Computed values

r2SCAN gives CeAsS [P4/nmm, no. 129] a theoretical band gap of 0.00 eV.